First-principles data

1. PtNa2H6 [Fm-3m]: r2SCAN volume 10.6 A^3/atom
2. RuWO4 [P-421m]: PBEsol volume 10.7 A^3/atom